Computed values

## Bi2Te3-type In2Te3 [R-3m], Au substituting for In, 25% Au
PBEsol results
electronic density of states near the Fermi level (within about 0.4 eV): 0.412 states/eV per atom

## TaNbSi3C5 [P3m1], W substituting for Ta (WTa), site fraction 1/4
HSE06 results
electronic density of states near the Fermi level (within about 0.4 eV): 0.245 states/eV per atom

## Sc6PTe3Se2 [C2/m], Mo substituting for Sc (MoSc) (site 2 of 2), site fraction 1/18
HSE06 results
electronic density of states near the Fermi level (within about 0.4 eV): 0.315 states/eV per atom

## Pt2AgTe3 [P-3m1], neutral interstitial Te (Te_i), 36-atom supercell
r2SCAN-L results
remark: doubtful: a label or description may not fit the structure that was computed
electronic density of states near the Fermi level (within about 0.4 eV): 0.274 states/eV per atom

## SrLa3Al8 [P3m1], Zn substituting for Al (ZnAl) (site 1 of 4), site fraction 1/24
r²SCAN results
electronic density of states near the Fermi level (within about 0.4 eV): 0.562 states/eV per atom

## Mg3Y3PtCuAl [P3], neutral Al-on-Mg antisite (AlMg), 27-atom supercell
r²SCAN results
electronic density of states near the Fermi level (within about 0.4 eV): 0.606 states/eV per atom

## Y2Rh3PdIn2 [P3m1], neutral In-on-Pd antisite (InPd), 32-atom supercell
r2SCAN+rVV10 results
electronic density of states near the Fermi level (within about 0.4 eV): 0.550 states/eV per atom

## SrZnSi [P6_3/mmc]
HSE12s results
electronic density of states near the Fermi level (within about 0.4 eV): 0.166 states/eV per atom

## Pd3Sn [I4/mmm], neutral H interstitial (H_i), 32-atom supercell
HSE12s results
electronic density of states near the Fermi level (within about 0.4 eV): 0.279 states/eV per atom

## Mn6Co5Ni [Immm]
PBEsol results
electronic density of states near the Fermi level (within about 0.4 eV): 0.889 states/eV per atom
spin polarization around the Fermi energy: 58.03 %
largest local magnetic moment (spin contribution): 2.911 μB

## Hf2TaNbCr2N6 [C2]
HSE06 results
electronic density of states near the Fermi level (within about 0.4 eV): 0.193 states/eV per atom
spin polarization around the Fermi energy: 38.15 %
largest local magnetic moment (spin contribution): 3.131 μB

## YPd5Sn [P4/mmm], neutral Pd-on-Sn antisite (PdSn), 28-atom supercell
PBEsol results
electronic density of states near the Fermi level (within about 0.4 eV): 0.508 states/eV per atom

## Pd2CuSn [Pmmm]
r²SCAN results
electronic density of states near the Fermi level (within about 0.4 eV): 0.445 states/eV per atom

## NiAs-type PtSn [P6_3/mmc], In substituting for Sn (InSn), site fraction 1/16
PBEsol results
electronic density of states near the Fermi level (within about 0.4 eV): 0.373 states/eV per atom

## Sr3Cu2Sn7 [P2/m]
PBEsol results
electronic density of states near the Fermi level (within about 0.4 eV): 0.411 states/eV per atom

## Pt8PdAl2 [C2/m]
TM results
electronic density of states near the Fermi level (within about 0.4 eV): 0.713 states/eV per atom

## IrPtNi2Al4 [C2/m]
PBEsol results
electronic density of states near the Fermi level (within about 0.4 eV): 0.444 states/eV per atom

## L10 TiAl, Sc substituting for Al (ScAl), site fraction 1/16
OFR2 results
electronic density of states near the Fermi level (within about 0.4 eV): 0.926 states/eV per atom

## Sr5Au2Ga [Fmmm], neutral Sr vacancy (VSr) (9-fold site), 32-atom supercell
HSE06 results
electronic density of states near the Fermi level (within about 0.4 eV): 0.580 states/eV per atom

## WB [C2/c], Cl substituting for B, 1 in 14
SOGGA11 results
electronic density of states near the Fermi level (within about 0.4 eV): 0.375 states/eV per atom

## Ca10InHg5 [Cm], middle pair
HSE06 results
electronic density of states near the Fermi level (within about 0.4 eV): 0.700 states/eV per atom

## CaTl3 [Pm-3m], neutral B interstitial (B_i), 32-atom supercell
LDA results
electronic density of states near the Fermi level (within about 0.4 eV): 0.550 states/eV per atom

## LuCuAl [P31m]
HSEsol results
electronic density of states near the Fermi level (within about 0.4 eV): 0.399 states/eV per atom

## φ-AgIn2, Al substituting for Ag (AlAg), site fraction 1/8
r²SCAN results
electronic density of states near the Fermi level (within about 0.4 eV): 0.351 states/eV per atom